| formula | symmetry | method | remark | result |
|---|---|---|---|---|
| CsCdNpTe3 | Cmcm | r2SCAN+rVV10 | - | energy above the convex hull 0.0 meV/atom; cohesive energy 3.59 eV/atom; ρ_calc 6.27 g cm⁻³; E_form (SOC) -1.124 eV/atom |
| Ag₃Bi₃MnSe₈ | R3̄m, rhombohedral | r2SCAN+rVV10 | - | plasma frequency 1.98 eV; rms electron group velocity at E_F 3.30 ×10⁵ m/s; ρ_0λ product 45.4 ×10⁻¹⁶ Ω m²; min. plasma freq. 1.84 eV; Drude plasma energy (maximum over directions) 2.04 eV; figure of merit ρλ along the optimal transport axis 43.1 ×10⁻¹⁶ Ω m² |
| Sr2YRhO6 | P21/c | r²SCAN | - | electronic density of states at the Fermi level N(E_F) 0.36 per eV per atom |
| Cs₄AuSe | I4₁/amd, tetragonal | r²SCAN | - | width of the photon-energy range with hyperbolic dispersion 0.00 eV; mean interband ε″ (800–2500 nm) 2.9 |
| ScFeRhIr | F-43m | r²SCAN | - | 5d orbital population per Ir atom (occupied states) 8.1; occupied Ir 5d band centre relative to E_F -3.27 eV |
| Co₁₀SnB₃ | Fm3̄m, cubic | r2SCAN + SOC | - | spin part of the magnetisation 0.92 T |
| SrCoSn2 | Cmcm | r²SCAN | - | magnitude of the Co quadrupole coupling constant 35.7 MHz; highest ν_NQR(Co) 7.60 MHz |
| La₂YSe₃ | Fddd, orthorhombic | r2SCAN+rVV10 | - | orbital-resolved DOS at E_F for La 5d (eV⁻¹ per La atom) 0.87; orbital-resolved DOS at E_F for La 4f (eV⁻¹ per La atom) 0.22; orbital-resolved DOS at E_F for Y 4d (eV⁻¹ per Y atom) 0.74; orbital-resolved DOS at E_F for Se 4p (eV⁻¹ per Se atom) 0.070 |
| Mg₂HfZr₂ | I4/mmm, tetragonal | r²SCAN | - | width of the photon-energy range with hyperbolic dispersion 0.00 eV; mean interband ε″ (800–2500 nm) 44 |
| Ba₃MgGa | Cmcm, orthorhombic | r2SCAN+rVV10 | - | formation energy from the elements -0.2 eV/atom |
| BaMgZnS3 | Cmcm | r²SCAN | - | C11 109 GPa; C12 35.2 GPa; C13 30.4 GPa; C22 92.0 GPa; C23 25.1 GPa; C33 85.1 GPa |
| Ba2ZnGa | P21/m | r²SCAN | - | volume 34 Å3/atom |
| Ti₅Ga₂Ge | I4/mcm, tetragonal | r²SCAN | - | formation energy from the elements -0.5 eV/atom |
| Nb₄GaC₂Sb | P6̄m2, hexagonal | r²SCAN | - | interband imaginary permittivity ε″ at 0.5 eV 43; interband imaginary permittivity ε″ at 0.75 eV 41; interband imaginary permittivity ε″ at 1 eV 47; interband imaginary permittivity ε″ at 1.25 eV 33; interband imaginary permittivity ε″ at 1.5 eV 28; interband imaginary permittivity ε″ at 2 eV 23 |
| Zr₅CrSb₂ | I4/mcm, tetragonal | r²SCAN | - | 4d orbital population per Zr atom (occupied states) 3.2; occupied Zr 4d band centre relative to E_F -1.66 eV; 3d orbital population per Cr atom (occupied states) 4.9; occupied Cr 3d band centre relative to E_F -1.97 eV; 5s orbital population per Sb atom (occupied states) 1.5; occupied Sb 5s band centre relative to E_F -10.22 eV |
| Mg14SnSi | P-6m2 | r²SCAN | - | unscreened intraband plasma energy 5.25 eV; lowest bare plasma energy over all polarisations 5.07 eV; lowest plasmon excitation energy 11.82 eV; quasi-static Q_LSPR (−ε_1/ε_2) at 633 nm 1.7; solar absorptivity of the opaque material 17 %; daylight transmission at 10 nm thickness 17 % |
| Ca₂AuZnN | P2₁/m, monoclinic | r²SCAN | metallic, and in good metals electrons carry most of the heat | Pugh's ratio B/G 2.35; longitudinal sound velocity 3.98 km/s; S-wave velocity V_S 2.07 km/s; average sound velocity 2.32 km/s; Debye temperature (Θ_D) 258 K; minimum phonon thermal conductivity 0.63 W m⁻¹ K⁻¹ |
| Cs₂GeF₄ | P2₁/m, monoclinic | r²SCAN | - | energy above the convex hull 102 meV/atom; cohesive energy 3.91 eV/atom; ρ_calc 3.28 g cm⁻³ |
| MnVTe3 | P21/m | r2SCAN+rVV10 | - | calculated E_g 0.0 eV |
| Zr₄SiC₂P | P6̄m2, hexagonal | r²SCAN | - | electric field gradient (EFG) V_zz at silicon nuclei -8.56 ×10²¹ V/m²; EFG asymmetry parameter η at the Si site 0.00; electric field gradient (EFG) V_zz at carbon nuclei 0.12 ×10²¹ V/m²; EFG asymmetry parameter η at the C site 0.00; electric field gradient (EFG) V_zz at phosphorus nuclei -0.72 ×10²¹ V/m²; EFG asymmetry parameter η at the P site 0.00 |
| Pr₃Au₆Sn₅ | Pmmn, orthorhombic | r²SCAN | - | nearest-neighbour bond length d(Au–Sn) 2.67 Å; first-neighbor distance r(Au–Au) 2.88 Å; nearest-neighbour bond length d(Pr–Au) 3.28 Å |
| Zr3Pt2AuZn3 | P-62m | r²SCAN | - | optical absorption per unit volume of a small spherical particle in water between 400 and 700 nm 14 μm²/μm³; optical absorption per unit volume of a small spherical particle in water between 700 and 1350 nm 4.9 μm²/μm³ |
| InGa₂NpCl₆ | R3, rhombohedral | r2SCAN+rVV10 | - | energy above the convex hull 168 meV/atom; cohesive energy 3.59 eV/atom; ρ_calc 4.04 g cm⁻³; E_form (SOC) -1.413 eV/atom |
| CaTcF₆ | P312, trigonal | r2SCAN shifted to the HSE06 gap | - | long-wavelength refractive index 1.53; ε_inf 2.36; refractive index at 589 nm 1.55; double refraction at long wavelengths 0.021; optical anisotropy Δn (589 nm) 0.022; Abbe's number 57 |